An O atom (bonded to 1 In and 2 Zn at 1.91 to 2.10 Å) in amorphous multicomponent oxide with In, Ga and Zn cations in a mole ratio of 3:1:1 (quenched sample no. 3, free of defects) was studied in r2SCAN (remark: such values missed their lab check; a learned potential made the glass), where its C_Q(¹⁷O) equals 4.94 MHz and its asymmetry parameter η of the electric field gradient tensor equals 0.45.

a 4-layer stack of H-MoTe2 in AbA BcB AbA BcB stacking (stacking order: bottom → top, anions: uppercase, doping: symmetric dual gate, carrier temperature: 300 K, geometry: fixed, step: top vacuum − bottom vacuum, each extrapolated to midway between the outermost atoms) was studied in LDA (remark: the same calculation in r2SCAN+rVV10 missed its lab check), where its electrostatic potential step at ne = 3×10¹³ cm⁻² equals -53.7 mV.

Within RPBE//rev-vdW-DF2, SiH4 adsorbed on Mo(110) already carrying 3.6 Br adatoms per square nanometre (supercell area of 1.12 nm²) (remark: the same calculation in rev-vdW-DF2 missed its lab check on clean surfaces; an adsorbed state may be short-lived; it may split as it lands) is found to have an adsorption energy E_ads (negative = bound) of -1.44 eV and an adsorption energy penalty vs. the clean surface (positive = weaker binding) of 0.38 eV.

Within HSE06 + Boltzmann transport with a constant relaxation time, Al2Ca3Ge2 [Immm] (structure optimized with r2SCAN, axes chosen so that c > b > a) (remark: the same calculation in r2SCAN missed its lab check on Hall coefficients for a constant mean free path; a component's sign depends on the scattering that is assumed; so anisotropic that a polycrystal's value can lie far from the mean) is found to have a normal Hall coefficient at 295 K (low field along a, negative for n-type conduction) of 2.10 ×10⁻¹⁰ m³/C, an ordinary low-field Hall coefficient RH for B ∥ b at 295 K (negative for electrons) of -0.865 ×10⁻¹⁰ m³/C, an ordinary weak-field Hall coefficient at 295 K with the field along the c axis (negative for electron-like carriers) of 4.38 ×10⁻¹⁰ m³/C and an orientationally averaged weak-field ordinary Hall coefficient at 295 K of 1.87 ×10⁻¹⁰ m³/C.